Simulation summary

Formula & Space group & Case & Functional & Remark & Result \\
\hline
monoclinic niobium selenide Nb₂Se₃ & P2₁/m & - & DFT-r2SCAN & - & density of electronic states g(E) within roughly 0.2 eV on either side of the Fermi level 0.465 states/eV per atom \\
orthorhombic TaTiRu₂ intermetallic & Pmma & (100) slab, d_slab = 8.8 Å & DFT-PBE & - & density of electronic states g(E) within roughly 0.2 eV on either side of the Fermi level 0.601 states/eV per atom \\
ThSb & Fm-3m & (001) surface, 9.4 Å film & DFT-PBEsol & - & density of electronic states g(E) within roughly 0.2 eV on either side of the Fermi level 0.612 states/eV per atom \\
trigonal Ge₂Al₂S₅ & P3̄m1 & isolated sheet, 2-layer & DFT (LDA) & doubtful: the average over energy may be far from the value at the Fermi level itself, and can even change the other way & density of electronic states g(E) within roughly 0.2 eV on either side of the Fermi level 0.042 states/eV per atom \\
tetragonal calcium palladium arsenide CaPd₂As₂ & I4/mmm & (100) slab, d_slab = 8.6 Å & DFT-r2SCAN & doubtful & density of electronic states g(E) within roughly 0.2 eV on either side of the Fermi level 0.407 states/eV per atom \\
orthorhombic palladium nickel silicide PdNiSi₂ & Pmn2₁ & (010) slab, d_slab = 16.1 Å & DFT-r2SCAN & - & density of electronic states g(E) within roughly 0.2 eV on either side of the Fermi level 0.378 states/eV per atom \\
tetragonal RuNi intermetallic & P4/mmm & - & DFT-PBEsol & - & density of electronic states g(E) within roughly 0.2 eV on either side of the Fermi level 1.433 states/eV per atom; average Fermi velocity 3.563 10⁵ m/s \\
TaNbN2 & P-3m1 & - & DFT-PBE & - & density of electronic states g(E) within roughly 0.2 eV on either side of the Fermi level 0.291 states/eV per atom; average Fermi velocity 4.287 10⁵ m/s \\
Ti3CN2 & P-3m1 & (10-10) surface, 5.2 Å film & DFT-PBE & - & density of electronic states g(E) within roughly 0.2 eV on either side of the Fermi level 0.506 states/eV per atom \\
monoclinic Ir₄Pd intermetallic & C2/m & (100) slab, d_slab = 7.9 Å & DFT-PBE & - & density of electronic states g(E) within roughly 0.2 eV on either side of the Fermi level 1.323 states/eV per atom \\
4Hb-tantalum diselenide & P6₃/mmc & isolated sheet, 4-layer & PBE+D3(BJ) & - & density of electronic states g(E) within roughly 0.2 eV on either side of the Fermi level 0.625 states/eV per atom \\
L12 TiPt₃ & - & (111) slab, d_slab = 9.0 Å & DFT-PBEsol & - & density of electronic states g(E) within roughly 0.2 eV on either side of the Fermi level 0.493 states/eV per atom \\
orthorhombic IrNi₂Au intermetallic & Pmmm & (110) slab, d_slab = 6.5 Å & DFT-PBEsol & - & density of electronic states g(E) within roughly 0.2 eV on either side of the Fermi level 1.610 states/eV per atom; spin polarisation near the Fermi level -23.87 %; largest single-site spin moment (m_max) 0.706 μB \\
vanadium dioxide(R) & - & - & DFT-PBE & - & density of electronic states g(E) within roughly 0.2 eV on either side of the Fermi level 0.514 states/eV per atom; spin polarisation near the Fermi level 98.01 %; largest single-site spin moment (m_max) 1.034 μB \\
Mg2PdZn & P4/mmm & - & revPBE & - & density of electronic states g(E) within roughly 0.2 eV on either side of the Fermi level 0.297 states/eV per atom \\
tetragonal lanthanum iridium phosphide LaIrP & I4₁md & - & r²SCAN+D3(BJ)-ATM & - & density of electronic states g(E) within roughly 0.2 eV on either side of the Fermi level 0.584 states/eV per atom \\
ZrC (zirconium carbide) & - & (110)-oriented film, around 8 angstroms thick, outermost zirconium swapped out for hafnium & PBE+rVV10L & - & density of electronic states g(E) within roughly 0.2 eV on either side of the Fermi level 0.486 states/eV per atom \\
monoclinic molybdenum rhenium sulfide MoReS₄ & C2/m & isolated sheet, 2-layer & DFT (LDA) & - & density of electronic states g(E) within roughly 0.2 eV on either side of the Fermi level 0.460 states/eV per atom \\
monoclinic iron nickel boride FeNiB₂ & P2₁/m & (010) slab, d_slab = 10.6 Å & DFT-r2SCAN & doubtful & density of electronic states g(E) within roughly 0.2 eV on either side of the Fermi level 0.376 states/eV per atom \\
MgCuAl2 & Cmcm & (010) surface, 9.2 Å film & DFT-PBEsol & doubtful & density of electronic states g(E) within roughly 0.2 eV on either side of the Fermi level 0.409 states/eV per atom \\
orthorhombic titanium palladium silicide TiPdSi₂ & Pmc2₁ & (010) slab, d_slab = 9.5 Å & MS2 & - & density of electronic states g(E) within roughly 0.2 eV on either side of the Fermi level 0.479 states/eV per atom \\
tetragonal calcium palladium germanide CaPd₂Ge₂ & I4/mmm & (100) slab, d_slab = 8.5 Å & MS2 & - & density of electronic states g(E) within roughly 0.2 eV on either side of the Fermi level 0.527 states/eV per atom \\
tetragonal CuO (cupric oxide) & P4₂/mmc & - & r²SCAN+D3(BJ) & - & density of electronic states g(E) within roughly 0.2 eV on either side of the Fermi level 0.547 states/eV per atom; average Fermi velocity 2.997 10⁵ m/s \\
orthorhombic CuSbS₂ (copper antimony disulfide) & Pmn2₁ & - & DFT-PBEsol & - & density of electronic states g(E) within roughly 0.2 eV on either side of the Fermi level 0.110 states/eV per atom \\
Al2MnCu & P4/mmm & (110) surface, 8.0 Å film & DFT-PBEsol & - & density of electronic states g(E) within roughly 0.2 eV on either side of the Fermi level 0.576 states/eV per atom; spin polarisation near the Fermi level -15.07 %; largest single-site spin moment (m_max) 3.060 μB \\
monoclinic gallium tantalum telluride GaTaTe₄ & P2/m & isolated sheet, 3-layer & PBE+D3(BJ) & - & density of electronic states g(E) within roughly 0.2 eV on either side of the Fermi level 0.482 states/eV per atom \\
orthorhombic Ru₃Pt intermetallic & Imm2 & (100) slab, d_slab = 5.4 Å & DFT-PBEsol & - & density of electronic states g(E) within roughly 0.2 eV on either side of the Fermi level 1.531 states/eV per atom \\
NiAs-type PtSb & P6₃/mmc & (101̄0) slab, d_slab = 7.3 Å & DFT-PBE & - & density of electronic states g(E) within roughly 0.2 eV on either side of the Fermi level 0.674 states/eV per atom \\
YAs & - & (001) film, about 12 Å thick & DFT-r2SCAN & - & density of electronic states g(E) within roughly 0.2 eV on either side of the Fermi level 0.047 states/eV per atom \\
MnP-type nickel monosilicide & Pnma & (100) slab, d_slab = 10.2 Å & DFT-PBE & - & density of electronic states g(E) within roughly 0.2 eV on either side of the Fermi level 0.412 states/eV per atom \\
NaTl-type LiZn & Fd-3m & - & DFT (LDA) & - & density of electronic states g(E) within roughly 0.2 eV on either side of the Fermi level 0.308 states/eV per atom; average Fermi velocity 10.03 10⁵ m/s \\
cubic molybdenum nickel silicide MoNiSi & F4̄3m & (110) slab, d_slab = 5.9 Å & DFT-PBE & - & density of electronic states g(E) within roughly 0.2 eV on either side of the Fermi level 0.815 states/eV per atom; spin polarisation near the Fermi level 43.10 %; largest single-site spin moment (m_max) 0.785 μB \\